transition-state theory on PBE0-D3(BJ) predicts that the gas-phase reaction InH2(NEt2) → InH2(NHEt) + C2H4 (remark: not checked against measurements) has a log10 of the high-pressure rate constant in s⁻¹ (200 °C) of -15.5, a log10 of the high-pressure rate constant in s⁻¹ (300 °C) of -10.4 and a log10 of the high-pressure rate constant in s⁻¹ (400 °C) of -6.9. transition-state theory on ωB97M-V predicts that the gas-phase reaction W(NtBu)2(OtBu)2 → W(NtBu)2(OH)(OtBu) + Me2C=CH2 (remark: not checked against measurements) has a log10 of the high-pressure rate constant in s⁻¹ (200 °C) of -10.3, a log10 of the high-pressure rate constant in s⁻¹ (300 °C) of -6.0 and a log10 of the high-pressure rate constant in s⁻¹ (400 °C) of -3.0. transition-state theory on r²SCAN-D4//ωB97M-V predicts that the gas-phase reaction SiH3Cl → SiH2 + HCl (remark: not checked against measurements; the saddle lies below the separated products) has a log10 of the high-pressure rate constant in s⁻¹ (200 °C) of -19.2, a log10 of the high-pressure rate constant in s⁻¹ (300 °C) of -12.8 and a log10 of the high-pressure rate constant in s⁻¹ (400 °C) of -8.4. transition-state theory on ωB97M(2)//PBE0-D3(BJ) gives the gas-phase reaction Zr(iBu)Cl3 → ZrHCl3 + Me2C=CH2 (remark: not checked against measurements; the saddle lies below the separated products) a log10 of the high-pressure rate constant in s⁻¹ (200 °C) of 1.7, a log10 of the high-pressure rate constant in s⁻¹ (300 °C) of 3.7 and a log10 of the high-pressure rate constant in s⁻¹ (400 °C) of 5.1.